DFT results

rhombohedral Bi2Ge3S6 (space group R3m, #160) by G0W0@r2SCAN => narrowing of the bands at the Fermi level by G0W0 from r2SCAN -9 %, occupied bandwidth by G0W0 from r2SCAN 9.15 eV, quasiparticle weight Z at the Fermi level by G0W0 from r2SCAN 0.701